Simulation summary

pristine W(110), reaction MoF6 → MoF5* + F* at a full inhibitor layer of ethanol (bound by EtOH → C2H5O* + ½ H2; 6.7 per nm²), 1.48 nm² cell, gas at 10 Pa | transition-state theory on optB88-vdW//r2SCAN+rVV10 (remark: not checked against measurements; from a constrained structure, not a true saddle; the rate leaves out the wait in a deeper state, so may be far too fast; the top may be a constrained point on the way into the layer; with estimated vibrations) | log10 of the reverse rate constant in s⁻¹ (400 °C) 3.3 | log10 of the reaction probability per collision (400 °C) -0.4